Crystal, Case, Theory, Remark, "Impurity segregation energy at its preferred segregation site, relative to its preferred site in bulk rhodium (negative if bound) [eV]"
fcc Rh Σ9 (221)[11̄0] symmetrical tilt grain boundary containing Cl, GB solute coverage = 1.15 atoms nm⁻², DFT-r2SCAN, this method missed its lab check, -1.24